DFT results

formula & symmetry & system & theory & remark & result \\
\hline
single Zn atom on suspended single-layer 1T-SnS$_2$ with one V_S in the top face & - & - & r2SCAN+rVV10 & not checked against measurements; may not be converged; a lower state that displaces an atom of the sheet isn't counted & barrier to pass through the sheet from its deepest site 1.69 eV \\
amorphous HfO2 with 6.7 OH per nm² & - & surface Hf atom (bonded to 6 O, and to S of the adsorbate; 3.3 Å below the adsorbate-free surface's top heavy atom) beside intact adsorbed H2S, coverage 0.84 per nm² & PBEsol ΔSCF on r2SCAN+rVV10 geometries & its lab check passed, but had no case like this; one small patch, and a learned potential made the glass; less sure for a transition metal in a compound & core-level Hf 4f7/2 binding-energy shift (relative to the substrate's own line) 0.23 eV \\
dissociation of adsorbed SiH$_3$F into adsorbed SiH$_2$F and H on the Si/Ti-terminated Ti$_5$Si$_3$(0001) surface & - & - & rev-vdW-DF2 & not checked against measurements; the program warned about an electronic state & reaction energy (each species adsorbed separately) -0.95 eV \\
amorphous MoO3 with 4.1 OH per nm² (a model of molybdenum's native oxide) versus amorphous SiO2 with 4.1 OH per nm² & - & initial uptake of tetrakis(dimethylamido)molybdenum with no inhibitor, precursor at 10 Pa & transition-state theory on optB88-vdW//r2SCAN+rVV10 (no better than guessing on published processes) & r2SCAN+rVV10 missed its lab check on sticking probabilities; first steps on ideal surfaces, not a film's selectivity; one patch of a glass that a learned potential made; the slab has a lower form; this approach missed its lab check on selectivity; uptake on SiO2 may be too high; uptake on oxidised Mo may be too high & log10 of the uptake rate on oxidised Mo over that on SiO2 (150 °C) 0.0; log10 of the uptake rate on oxidised Mo over that on SiO2 (250 °C) 0.0; log10 of the uptake rate on oxidised Mo over that on SiO2 (350 °C) 0.0 \\
copper (Cu) & Fm$\bar{3}$m, cubic & P–vacancy complex, P coordinated by 12 Cu, vacancy formation energy included, P from PH$_3$ releasing H$_2$ & r2SCAN+rVV10 on rescaled r2SCAN geometries & not checked against measurements & solution energy (without zero-point energy) -0.11 eV; solution energy (with zero-point energy from r2SCAN) -0.32 eV \\
single Mo atom adsorbed on the bare Ta-terminated θ-TaN(0001) surface & - & - & rev-vdW-DF2 & - & distance to the nearest Ta atom (at the easiest hop's saddle) 2.47 Å; height above the clean surface's outermost atom (at the easiest hop's saddle) 1.92 Å; Bader charge (at the easiest hop's saddle) -0.37 e; magnitude of its Hirshfeld spin moment (at the easiest hop's saddle) 0.00 μB \\
amorphous InGaZnO4 & - & O atom (bonded to 2 In and 1 Zn; 1.82 Å from the defect) at interstitial H (charge -1; as a hydroxyl; nearest metals Ga at 2.5 Å, In at 2.6 Å, Zn at 2.8 Å, Zn at 2.9 Å and In at 3.1 Å) & r²SCAN & such values missed their lab check; a learned potential made the glass; it may ionize in a larger cell; metals trap two of the electrons, and in HSE06 such forms are almost never as stable as charge +1 & quadrupole coupling C_Q of ¹⁷O 3.46 MHz; field-gradient asymmetry η 0.48 \\
gas-phase ion-pair formation e⁻ + Ru(Me-amd)(CO)2 → Ru(CO)2⁺ + Me-amd⁻ + e⁻ & - & Me-amd: N,N'-dimethylacetamidinato & PBE0-D3(BJ)//ωB97X-D3(BJ) & not checked against measurements & thermochemical threshold energy at 0 K 9.83 eV \\
otherwise H-covered 4H-SiC(0001) with bilayer steps & - & reaction GeH4(g) → GeH3* + H* (dissociative adsorption; GeH3 goes to the C atom and H to the Si atom) at an atom of a step's edge and a top atom bonded to it (bare C and bare Si), 2.62 nm² cell & transition-state theory on rev-vdW-DF2//r2SCAN+rVV10 & r2SCAN+rVV10 missed its lab check on barriers & log10 of the rate of crossing the barrier in s⁻¹ (from the gas at 1 Torr, per free site, 1100 °C) 2.8; log10 of the rate of crossing the barrier in s⁻¹ (from the gas at 1 Torr, per free site, 1350 °C) 2.9; log10 of the rate of crossing the barrier in s⁻¹ (from the gas at 1 Torr, per free site, 1600 °C) 2.9; log10 of the rate constant of crossing the barrier in s⁻¹ (from the adsorbed state, 1100 °C) 10.7 \\
diamond cubic silicon & Fd$\bar{3}$m, cubic & interstitial F atom next to Ge at a substitutional site (F$_\text{i}$–Ge$_\text{Si}$), charge +1, atom: F with 2 Si at 1.75 Å, part of the defect & PBEsol ΔSCF on r2SCAN geometries & such values missed their lab check, which had only other elements; one k-point can split like atoms by about 0.3 eV & core-level F 1s binding-energy shift (relative to interstitial F at charge +1) 0.00 eV \\
non-crystalline In–Ga–Zn oxide with [In]:[Ga]:[Zn] = 3:1:1 & - & In atom (bonded to 6 O; 3.24 Å from the defect) at an O vacancy holding one H (charge -1; as H on metal; the missing O was bonded to 3 In; nearest metals In at 1.8 Å, In at 1.9 Å, In at 2.1 Å, Ga at 3.5 Å and In at 3.7 Å) & r²SCAN & not checked against measurements; a learned potential made the glass; it may ionize in a larger cell; metals trap two of the electrons, and in HSE06 such forms are almost never as stable as charge +1; without the cell's charged background, about 0.2 eV higher per unit of positive charge; with the core hole its sign may differ & initial-state In 1s binding-energy shift (relative to its element's mean in the defect-free film) 0.22 eV; initial-state In 1s binding-energy shift (relative to the same atom without the defect) 0.18 eV \\
surface reaction AlF(ads) + H(ads) → Al(ads) + HF(ads) on Al/Rh-terminated RhAl(110) & - & - & rev-vdW-DF2 & this method missed its lab check; no saddle was found on the path; the top lies below the separated reactants or products & energy of the proposed path's top above the separately adsorbed reactants 2.46 eV \\
first intermediate in the aqueous oxidation of the Ge-Si bond of Ge(SiH3)(OH)2-SiH3 (a cluster model of SiGe) by H2O2 & - & 2 further explicit waters, etchant at 1 mol/L, multistep oxidation; at this point: with the bond whole & B3LYP-D4/C-PCM & - & Ge-Si distance (bond to the leaving group) 2.424 Å \\
silanol-terminated SiO$_2$ (α-cristobalite, (101) face) with 4.9 single ≡Si–OH sites per nm² & - & Mo atom (in C8H19MoN2O; bonded to 2 N and O, and to O of the surface) of the adsorbed product of the step O-Mo(NtBu)2(NMe2)* + H2O → O-Mo(NtBu)2(OH)* + HNMe2 (earlier: Mo(NtBu)2(NMe2)2 binds at O-H and loses NMe2 as HNMe2), coverage 0.61 × 10¹⁴ cm⁻² & r2SCAN ΔSCF on r2SCAN+rVV10 geometries & its lab check passed, but had no case like this; its calibration, in a metal, may not carry over; the product may have lower forms; less sure for a transition metal in a compound & core-level Mo 3d5/2 binding energy (from the vacuum level of the adsorbate-free surface, calibrated to one measured line) 236.79 eV \\
the gas-phase reaction SbH2(OEt) → SbH3 + MeCHO & - & - & ωB97M-V//PBE0-D3(BJ) in PySCF & not checked against measurements & reaction enthalpy at 298 K 62.1 kJ/mol \\
gas-phase reaction Al(CH3)BrCl → AlCl + CH3Br & - & - & ωB97M(2)//PBE0-D3(BJ) & not checked against measurements & reaction enthalpy at 298 K 276.6 kJ/mol \\